DFT results

monoclinic intermetallic La8Zn2Al (space group C2/m, monoclinic) / r2SCAN meta-GGA / Al 3p orbital occupancy per atom 2.0 / EF-referenced center of mass of the occupied Al 3p partial DOS -1.40 eV
triclinic C18H22CuN4O8 (space group P-1, triclinic) / r²SCAN+rVV10 / N 2p orbital occupancy per atom 3.3 / N 2p-band center vs. VBM (occupied states) -6.21 eV / H 1s orbital occupancy per atom 0.6 / H 1s-band center vs. VBM (occupied states) -5.86 eV / Cu 3d orbital occupancy per atom 9.3 / Cu 3d-band center vs. VBM (occupied states) -2.25 eV
PdCu2Au6 (space group C2/m) / r2SCAN meta-GGA / Pd 4d orbital occupancy per atom 9.5 / EF-referenced center of mass of the occupied Pd 4d partial DOS -2.23 eV / Cu 3d orbital occupancy per atom 9.8 / EF-referenced center of mass of the occupied Cu 3d partial DOS -2.41 eV / Au 5d orbital occupancy per atom 9.8 / EF-referenced center of mass of the occupied Au 5d partial DOS -4.44 eV
Sr2Zn4In3Al (space group P-4m2) / r2SCAN meta-GGA / Al 3p orbital occupancy per atom 2.8 / EF-referenced center of mass of the occupied Al 3p partial DOS -2.62 eV
tetragonal intermetallic Ag12Al3Sn (space group P4/mmm, tetragonal) / r2SCAN meta-GGA / Ag 4d orbital occupancy per atom 9.8 / EF-referenced center of mass of the occupied Ag 4d partial DOS -5.21 eV / Al 3p orbital occupancy per atom 2.6 / EF-referenced center of mass of the occupied Al 3p partial DOS -3.48 eV / Sn 5s orbital occupancy per atom 1.7 / EF-referenced center of mass of the occupied Sn 5s partial DOS -7.42 eV
orthorhombic niobium nickel boride NbNi2B4 (space group Immm, orthorhombic) / r2SCAN meta-GGA / Nb 4d orbital occupancy per atom 4.1 / EF-referenced center of mass of the occupied Nb 4d partial DOS -4.60 eV / Ni 3d orbital occupancy per atom 8.7 / EF-referenced center of mass of the occupied Ni 3d partial DOS -2.81 eV / B 2p orbital occupancy per atom 2.6 / EF-referenced center of mass of the occupied B 2p partial DOS -5.68 eV
trigonal RbV2AsO8 (space group P-3, trigonal) / r2SCAN meta-GGA / Rb 4p orbital occupancy per atom 6.0 / Rb 4p-band center vs. VBM (occupied states) -7.82 eV / V 3d orbital occupancy per atom 2.9 / V 3d-band center vs. VBM (occupied states) -2.86 eV / As 4s orbital occupancy per atom 0.6 / As 4s-band center vs. VBM (occupied states) -9.21 eV
tetragonal LaUZn2Sb2O2 (space group P4mm, tetragonal) / r2SCAN meta-GGA / Sb 5p orbital occupancy per atom 4.3 / Sb 5p-band center vs. VBM (occupied states) -3.30 eV / O 2p orbital occupancy per atom 4.7 / O 2p-band center vs. VBM (occupied states) -5.29 eV
NH4Sn(C2O4)F (space group P21/c) / r²SCAN+rVV10 / N 2p orbital occupancy per atom 4.2 / N 2p-band center vs. VBM (occupied states) -7.70 eV / H 1s orbital occupancy per atom 0.5 / H 1s-band center vs. VBM (occupied states) -7.91 eV / Sn 5s orbital occupancy per atom 1.7 / Sn 5s-band center vs. VBM (occupied states) -3.46 eV
cubic intermetallic La3Au3Bi4 (space group I-43d, cubic) / r²SCAN+rVV10 / Bi 6s orbital occupancy per atom 1.7 / Bi 6s-band center vs. VBM (occupied states) -10.74 eV / Bi 6p orbital occupancy per atom 3.6 / Bi 6p-band center vs. VBM (occupied states) -2.23 eV
hexagonal lanthanum tin nitride La3SnN (space group P63/mmc, hexagonal) / r²SCAN+rVV10 / La 5d orbital occupancy per atom 1.9 / EF-referenced center of mass of the occupied La 5d partial DOS -2.04 eV / La 4f orbital occupancy per atom 0.2 / EF-referenced center of mass of the occupied La 4f partial DOS -1.96 eV / Sn 5s orbital occupancy per atom 1.4 / EF-referenced center of mass of the occupied Sn 5s partial DOS -7.08 eV
C28H28Cl2Sn2 (space group P-1) / r²SCAN+rVV10 / Cl 3p orbital occupancy per atom 5.5 / Cl 3p-band center vs. VBM (occupied states) -1.92 eV